Calculated properties

alpha-Cr; PBEsol; average DOS within approximately ±0.2 eV of the Fermi level: 0.687 states/eV per atom; Fermi-surface average of v<sub>F</sub>: 5.375 10⁵ m/s
NbW2CrP2 (P4mm); PET-OMat-S (machine-learned potential); bulk modulus B<sub>0</sub>: 201 GPa